First-principles data

- α-AlF3(01-12) at the hexacoordinated surface site, ligand transfer F* + SiBr4 → Br* + SiFBr3, which hands Br to a top Al atom (originally bonded to 6 F), periodic surface cell, 1.92 nm² in area: r2SCAN+rVV10 new bromine–aluminum bond length in the product 2.31 angstrom